Simulation summary

With r2SCAN, we obtain for TlCuBeSe2 (Cmme) a magnetic moment of 0.0 μ_B/atom.
Calculations on defect chalcopyrite CdAl2Te4 with r2SCAN yield a magnetic moment of 0.0 μ_B/atom.
With r2SCAN, we obtain for TbSc2ZrP4 (I4/mmm) (remark: 4f moments left out) a magnetic moment of 0.0 μ_B/atom.
With PBE, we obtain for LuSi (Cmcm) a magnetic moment of 0.0 μ_B/atom.
With LDA, we obtain for Y2Be2SiO7 (P21) a magnetic moment of 0.0 μ_B/atom.
With r2SCAN, we obtain for Ga3Al2P5 (Cmc21) a magnetic moment of 0.0 μ_B/atom.
With r2SCAN, we obtain for Ni4Ga3Ge (R3) a magnetic moment of 0.0 μ_B/atom.
Calculations on Ti2ON2 (Iba2) with r2SCAN yield a magnetic moment of 0.0 μ_B/atom.